## SnGeO4 (Cmmm), at 300 K
DFT-r2SCAN results
κ_lat: 33 W/(m K)
κL (isotopically pure): 35 W/(m K)
polycrystalline lattice thermal conductivity (100 nm grain size): 19 W/(m K)
thermal diffusivity of the lattice: 12 mm²/s
volumetric specific heat at constant volume: 2.78 MJ/(m³ K)
anharmonic phonon line width in % of frequency (heat-capacity-weighted average): 1.1

## Zn3BeS4 (#160), electrons as charge carriers
HSE06+SOC results
thermopower S with 1e+18 carriers/cm³ at room temperature: -306 uV/K
thermopower S with 1e+19 carriers/cm³ at room temperature: -131 uV/K
thermopower S with 1e+20 carriers/cm³ at room temperature: -70 uV/K

## Mg2CdTe3 (Cc)
r2SCAN+rVV10 and r2SCAN results
frequency of the strongest IR mode: 245 cm^-1
maximum IR mode intensity: 272 km/mol
total integrated IR intensity: 1285 km/mol
highest polar longitudinal optical phonon frequency: 281 cm^-1

## C13H14Cl2CoN2 (Imm2)
r2SCAN+rVV10 results
phonon cutoff frequency: 3452 cm^-1
maximum longitudinal phonon frequency at the Gamma point: 3452 cm^-1
centroid of the phonon DOS: 1145 cm^-1
Debye characteristic temperature from the first moment of the phonon spectrum: 2197 K
width of the largest phonon bandgap: 1400 cm^-1
ZPE: 213.0 meV atom⁻¹

## InAlSb2 (I-42d), at 600 K
r2SCAN+rVV10 results
κ_lat: 6.3 W/(m K)
κL (isotopically pure): 6.3 W/(m K)
polycrystalline lattice thermal conductivity (100 nm grain size): 2.5 W/(m K)
thermal diffusivity of the lattice: 4.9 mm²/s
volumetric specific heat at constant volume: 1.29 MJ/(m³ K)
anharmonic phonon line width in % of frequency (heat-capacity-weighted average): 1.6

## ordered GeSe0.25S0.75 (#6), electrons as charge carriers
r2SCAN+SOC results
remark: The undoped crystal's own electrons and holes change the coefficient by 10 μV/K or more up to 10¹⁸ per cm³ at 900 K, and the second set's often at heavier doping and lower temperature too. Those values hang on the gap, and on giving electrons and holes the same relaxation time. r2SCAN usually makes a gap too narrow. HSE06 gives these bands a gap of 1.05 eV
thermopower S with 1e+18 carriers/cm³ at 900 K: -281 uV/K
thermopower S with 1e+19 carriers/cm³ at 900 K: -408 uV/K
thermopower S with 1e+20 carriers/cm³ at 900 K: -231 uV/K
thermopower S with 1e+21 carriers/cm³ at 900 K: -110 uV/K

## La4O4S3 (#38)
DFT-r2SCAN results
frequency of the strongest IR mode: 289 cm^-1
maximum IR mode intensity: 2222 km/mol
total integrated IR intensity: 8486 km/mol
highest polar longitudinal optical phonon frequency: 522 cm^-1

## K2SiO2(NH2)2 (#14), electrons as charge carriers
r2SCAN+SOC results
thermopower S with 1e+18 carriers/cm³ at room temperature: -399 uV/K
thermopower S with 1e+19 carriers/cm³ at room temperature: -209 uV/K
thermopower S with 1e+20 carriers/cm³ at room temperature: -66 uV/K

## Ba2Mg17 (#166)
DFT-r2SCAN results
mean vibrational wavenumber of the Ba sublattice: 75 cm^-1
mean vibrational wavenumber of the Mg sublattice: 173 cm^-1

## magnesium zirconate (#161), calculated at 300 K
DFT-r2SCAN results
phonon thermal conductivity along the a axis: 10 W/(m K)
lattice thermal conductivity along [010]: 10 W/(m K)
lattice thermal conductivity κl in the c direction: 11 W/(m K)

## ordered BaSe0.8S0.2 (#71), electrons as charge carriers
HSE06+SOC results
thermopower S with 1e+18 carriers/cm³ at 900 K: -638 uV/K
thermopower S with 1e+19 carriers/cm³ at 900 K: -441 uV/K
thermopower S with 1e+20 carriers/cm³ at 900 K: -248 uV/K
thermopower S with 1e+21 carriers/cm³ at 900 K: -89 uV/K

## MgB4O7 (Cmcm)
DFT-r2SCAN results
phonon cutoff frequency: 1359 cm^-1
maximum longitudinal phonon frequency at the Gamma point: 1359 cm^-1
centroid of the phonon DOS: 670 cm^-1
Debye characteristic temperature from the first moment of the phonon spectrum: 1285 K
width of the largest phonon bandgap: 0 cm^-1
ZPE: 124.6 meV atom⁻¹

## Ca5Ge2P6 (#55), calculated at 600 K
DFT-r2SCAN results
third- to second-order force ratio F3/F2 in percent at classical thermal displacements: 27
Γ_4ph as a percentage of Γ_total for heat-carrying phonons: 9
wave-like tunneling share of κL in percent: 19

## lithium hexafluorosilicate (#150), electrons as charge carriers
r2SCAN+SOC results
maximum S²σ/τ at room temperature: 3.4 ×10¹⁰ W/(m K² s)
maximum S²σ/τ at 600 K: 9.8 ×10¹⁰ W/(m K² s)
maximum S²σ/τ at 900 K: 19 ×10¹⁰ W/(m K² s)

## SrGd2O4 (#227), calculated at 600 K
DFT-r2SCAN results
κ_lat: 5.7 W/(m K)
κL (isotopically pure): 5.7 W/(m K)
polycrystalline lattice thermal conductivity (100 nm grain size): 3.4 W/(m K)
thermal diffusivity of the lattice: 2.5 mm²/s
volumetric specific heat at constant volume: 2.28 MJ/(m³ K)
anharmonic phonon line width in % of frequency (heat-capacity-weighted average): 4.5

## LaPdScTe3 (P21/m), electrons
r2SCAN+SOC results
remark: The undoped crystal's own electrons and holes change the coefficient by 10 μV/K or more up to 10²⁰ per cm³ at 300 K, up to 10²⁰ at 600 K and up to 10²⁰ at 900 K, and the second set's often at heavier doping and lower temperature too. Those values hang on the overlap, and on giving electrons and holes the same relaxation time. r2SCAN can close a real gap. HSE06 gives these bands no gap
thermopower S with 1e+18 carriers/cm³ at 900 K: -26 uV/K
thermopower S with 1e+19 carriers/cm³ at 900 K: -28 uV/K
thermopower S with 1e+20 carriers/cm³ at 900 K: -49 uV/K
thermopower S with 1e+21 carriers/cm³ at 900 K: -62 uV/K